- amorphous Ni60Nb40 with one Nb atom replaced by V, mean over sites: r²SCAN (remark: not checked against measurements; a learned potential made the glass; only 2 sites gave a value; sites were chosen for an easy hop of the host's atom) energy gained on bringing a Nb vacancy from far away to a neighbouring site -0.14 eV, migration barrier into a neighboring Nb vacancy 0.75 eV